Calculated properties

compound  case  theory  remark  E_def,surf [eV]  E_def(adsorbate) [eV]  interaction energy of the deformed adsorbate and surface [eV]  dispersion component of the adsorption energy from the nonlocal correlation functional [eV]
aniline adsorbed on GaAs(110), with one OH on each top Ga and one H on each top As  undissociated, 0.74 molecules/nm²  r2SCAN+rVV10  the clean slab may have lower forms; a bond of the surface opens  0.17  0.02  -0.99  -0.29
SiH(NMe2)3 adsorbed on α-cristobalite SiO2(101) with 4.9 F per nm²  coverage 0.61 per nm², intact  r2SCAN+rVV10  -  0.01  0.01  -0.64  -0.44
SiHMe3 adsorbed on bare wurtzite ZnO(10-10)  undissociated, 0.75 molecules/nm²  r2SCAN+rVV10  at best metastable, as a reacted form is lower in r2SCAN+rVV10  0.10  0.07  -1.12  -0.32
InMe3 adsorbed on GaN(10-10), with one F on each top Ga and one H on each top N  undissociated, 1.01 molecules/nm²  r2SCAN+rVV10  at best metastable, as a reacted form is lower in r2SCAN+rVV10  0.05  0.06  -1.04  -0.38
SiMe3(NMe2) adsorbed on β-Si3N4(10-10) with 4.5 NH2 and 4.5 NH per nm²  undissociated, 0.76 molecules/nm²  r2SCAN+rVV10  -  0.04  0.01  -0.75  -0.44
SiH2(NHtBu)2 adsorbed on bare Si0.5Ge0.5(100), with buckled dimers (p(2×2))  undissociated, 0.41 molecules/nm²  r2SCAN+rVV10  one random arrangement of the alloy; at best metastable, as a reacted form is lower in r2SCAN+rVV10  0.46  0.70  -2.76  -0.61